Formula	Space group	System	Theory	Calculated band gap [eV]
Cs2LiCrBr6(11-20) slab	#164	11.2 Å film	hybrid DFT (HSE06)	2.5
ScZrRuGa	#99	-	r²SCAN+SOC	0.0